Calculated properties

amorphous InGaZnO4 (cooled at 270 K/ps), O atom (neighbours Ga at 1.89 Å (which has 4 O), Zn at 2.00 Å (3 O), In at 2.10 Å (6 O); 3.55 Å from the defect) at an O vacancy holding one H (charge -1; as H on metal; the missing O was bonded to 2 In and 2 Zn; nearest metals Zn at 1.8 Å, In at 2.1 Å, Zn at 2.1 Å, In at 2.4 Å and Ga at 3.3 Å); r²SCAN (remark: such values missed their lab check; a learned potential made the glass; it may ionize in a larger cell; metals trap two of the electrons, and in HSE06 such forms are almost never as stable as charge +1); ¹⁷O quadrupole coupling C_Q (eQV_zz/h): -4.11 MHz; quadrupole asymmetry parameter η: 0.64